DFT results

| Crystal | Space group | System | Method | Result |
|---|---|---|---|---|
| N2SeZr2 | P63/mmc | ε_biax = +1% in the (0001) plane, all other strains zero | DFT-HSE06 | calculated minimum direct band gap 2.417 eV; E_strained − E_unstrained 3.738 meV/atom; mean biaxial stress (tension positive) 3.859 GPa |
| BiSSbTe2 | Cm | +2% uniaxial deformation along [010], cell otherwise fixed | HSE06+D3(BJ) | calculated minimum direct band gap 0.751 eV |